First-principles data

LiNiGa2 (Fm-3m); GGA-PBE; transport spin polarization (negative if minority spins dominate) 0.0 %
Pt₂ThYGe₄ (Immm); r²SCAN; transport spin polarization (negative if minority spins dominate) 0.0 %; lowest Drude plasma frequency in any crystal direction 2.11 eV; highest Drude plasma frequency along any direction 3.67 eV; ρ0λ 31.8 10⁻¹⁶ Ω m²; (ρλ)_min (best transport axis) 22.5 10⁻¹⁶ Ω m²; ρ × λ (worst-case axis) 55.2 10⁻¹⁶ Ω m²
Rh₂MnMo (P4/mmm); r²SCAN; transport spin polarization (negative if minority spins dominate) 0.0 %; lowest Drude plasma frequency in any crystal direction 5.34 eV; highest Drude plasma frequency along any direction 5.80 eV; ρ0λ 7.9 10⁻¹⁶ Ω m²; (ρλ)_min (best transport axis) 7.8 10⁻¹⁶ Ω m²; ρ × λ (worst-case axis) 8.2 10⁻¹⁶ Ω m²
Al₁₂Ti₂₀N₁₃ (P3m1); r²SCAN; transport spin polarization (negative if minority spins dominate) 0.0 %; lowest Drude plasma frequency in any crystal direction 0.12 eV; highest Drude plasma frequency along any direction 3.62 eV; ρ0λ 21.8 10⁻¹⁶ Ω m²; (ρλ)_min (best transport axis) 14.5 10⁻¹⁶ Ω m²; rms group velocity of electrons at the Fermi energy 3.29 10⁵ m/s
IrLu₂Si₃ (P6/mmm); r2SCAN+rVV10; transport spin polarization (negative if minority spins dominate) 0.0 %; rms group velocity of electrons at the Fermi energy 5.62 10⁵ m/s; lowest Drude plasma frequency in any crystal direction 3.15 eV; ρ0λ 20.7 10⁻¹⁶ Ω m²; (ρλ)_min (best transport axis) 12.7 10⁻¹⁶ Ω m²; ρ × λ (worst-case axis) 29.9 10⁻¹⁶ Ω m²
La6Ge2I5Br2 (C2/m); r2SCAN+rVV10; transport spin polarization (negative if minority spins dominate) 0.0 %; rms group velocity of electrons at the Fermi energy 3.54 10⁵ m/s; lowest Drude plasma frequency in any crystal direction 0.33 eV; ρ0λ 68.5 10⁻¹⁶ Ω m²; (ρλ)_min (best transport axis) 33.2 10⁻¹⁶ Ω m²; largest principal value of ωp 2.38 eV
HfCoSn (P-62m); r²SCAN; transport spin polarization (negative if minority spins dominate) 0.0 %; lowest Drude plasma frequency in any crystal direction 0.83 eV; highest Drude plasma frequency along any direction 3.42 eV; ρ0λ 43.0 10⁻¹⁶ Ω m²; (ρλ)_min (best transport axis) 16.1 10⁻¹⁶ Ω m²; ρ × λ (worst-case axis) 256.3 10⁻¹⁶ Ω m²
ZnLi₂Si (P6₃/mmc); r2SCAN+rVV10; transport spin polarization (negative if minority spins dominate) 0.0 %; rms group velocity of electrons at the Fermi energy 7.88 10⁵ m/s; lowest Drude plasma frequency in any crystal direction 1.78 eV; ρ0λ 43.2 10⁻¹⁶ Ω m²; (ρλ)_min (best transport axis) 32.3 10⁻¹⁶ Ω m²; ρ × λ (worst-case axis) 133.3 10⁻¹⁶ Ω m²
NiW₃B₃ (Cmcm); r2SCAN+rVV10; transport spin polarization (negative if minority spins dominate) 0.0 %; rms group velocity of electrons at the Fermi energy 5.01 10⁵ m/s; lowest Drude plasma frequency in any crystal direction 3.88 eV; ρ0λ 14.8 10⁻¹⁶ Ω m²; (ρλ)_min (best transport axis) 13.3 10⁻¹⁶ Ω m²; ρ × λ (worst-case axis) 16.1 10⁻¹⁶ Ω m²
MoPoTe₂ (Pmm2); r2SCAN+rVV10; transport spin polarization (negative if minority spins dominate) 0.0 %; rms group velocity of electrons at the Fermi energy 8.26 10⁵ m/s; lowest Drude plasma frequency in any crystal direction 0.45 eV; ρ0λ 29.3 10⁻¹⁶ Ω m²; (ρλ)_min (best transport axis) 15.7 10⁻¹⁶ Ω m²; ρ × λ (worst-case axis) 773.9 10⁻¹⁶ Ω m²
Sc₃Y₇Ge₆ (P6̄2m); GGA-PBE; transport spin polarization (negative if minority spins dominate) 0.0 %
Sc2ZrAs (I-4); r²SCAN; transport spin polarization (negative if minority spins dominate) -15 %; lowest Drude plasma frequency in any crystal direction 1.11 eV; highest Drude plasma frequency along any direction 2.11 eV; ρ0λ 34.0 10⁻¹⁶ Ω m²; (ρλ)_min (best transport axis) 18.9 10⁻¹⁶ Ω m²; ρ × λ (worst-case axis) 56.9 10⁻¹⁶ Ω m²
ReC (P-6m2); GGA-PBE; transport spin polarization (negative if minority spins dominate) 0.0 %
Sc8B2C3 (R-3m); r²SCAN; transport spin polarization (negative if minority spins dominate) 9 %; lowest Drude plasma frequency in any crystal direction 0.47 eV; highest Drude plasma frequency along any direction 2.97 eV; ρ0λ 24.5 10⁻¹⁶ Ω m²; (ρλ)_min (best transport axis) 16.6 10⁻¹⁶ Ω m²; ρ × λ (worst-case axis) 495.5 10⁻¹⁶ Ω m²
TaNi₂Te₃ (P2₁/m); r2SCAN+rVV10; transport spin polarization (negative if minority spins dominate) 0.0 %; rms group velocity of electrons at the Fermi energy 2.99 10⁵ m/s; lowest Drude plasma frequency in any crystal direction 0.65 eV; ρ0λ 42.9 10⁻¹⁶ Ω m²; (ρλ)_min (best transport axis) 18.1 10⁻¹⁶ Ω m²; ρ × λ (worst-case axis) 278.9 10⁻¹⁶ Ω m²
Pb₄TaSe₂ (P3̄m1); r2SCAN+rVV10; transport spin polarization (negative if minority spins dominate) 0.0 %; rms group velocity of electrons at the Fermi energy 7.61 10⁵ m/s; lowest Drude plasma frequency in any crystal direction 3.25 eV; ρ0λ 14.0 10⁻¹⁶ Ω m²; (ρλ)_min (best transport axis) 10.6 10⁻¹⁶ Ω m²; ρ × λ (worst-case axis) 38.7 10⁻¹⁶ Ω m²
PdMgCa (Pnma); r²SCAN; transport spin polarization (negative if minority spins dominate) 0.0 %; plasma frequency anisotropy ωp,max/ωp,min 1.15
TiCuTe₂ (P3m1); r²SCAN; transport spin polarization (negative if minority spins dominate) 87 %; lowest Drude plasma frequency in any crystal direction 0.25 eV; highest Drude plasma frequency along any direction 0.51 eV; ρ0λ 483.3 10⁻¹⁶ Ω m²; (ρλ)_min (best transport axis) 392.7 10⁻¹⁶ Ω m²; ρ × λ (worst-case axis) 897.1 10⁻¹⁶ Ω m²
1T-TiTe2 (P-3m1); r2SCAN+D4; transport spin polarization (negative if minority spins dominate) 0.0 %; rms group velocity of electrons at the Fermi energy 4.10 10⁵ m/s; lowest Drude plasma frequency in any crystal direction 1.63 eV; highest Drude plasma frequency along any direction 2.96 eV; ρ0λ 32.7 10⁻¹⁶ Ω m²; (ρλ)_min (best transport axis) 25.6 10⁻¹⁶ Ω m²
Pt₂PdLi₆ (P6/mmm); r2SCAN+rVV10; transport spin polarization (negative if minority spins dominate) 0.0 %; rms group velocity of electrons at the Fermi energy 8.95 10⁵ m/s; lowest Drude plasma frequency in any crystal direction 3.99 eV; ρ0λ 13.3 10⁻¹⁶ Ω m²; (ρλ)_min (best transport axis) 6.8 10⁻¹⁶ Ω m²; ρ × λ (worst-case axis) 25.8 10⁻¹⁶ Ω m²
Be₂Ni₃Mg (P4/mmm); r²SCAN; transport spin polarization (negative if minority spins dominate) 0.0 %
Y3RhCu (R3); r²SCAN; transport spin polarization (negative if minority spins dominate) 0.0 %; lowest Drude plasma frequency in any crystal direction 1.27 eV; highest Drude plasma frequency along any direction 1.83 eV; ρ0λ 33.6 10⁻¹⁶ Ω m²; (ρλ)_min (best transport axis) 23.0 10⁻¹⁶ Ω m²; ρ × λ (worst-case axis) 43.6 10⁻¹⁶ Ω m²
SrRh2P2 (I4/mmm); r²SCAN; transport spin polarization (negative if minority spins dominate) 0.0 %; lowest Drude plasma frequency in any crystal direction 3.85 eV; highest Drude plasma frequency along any direction 4.52 eV; ρ0λ 13.8 10⁻¹⁶ Ω m²; (ρλ)_min (best transport axis) 12.4 10⁻¹⁶ Ω m²; ρ × λ (worst-case axis) 18.0 10⁻¹⁶ Ω m²
Ti₉Sr₇P₄O₁₆ (P4/mmm); r²SCAN; transport spin polarization (negative if minority spins dominate) 0.0 %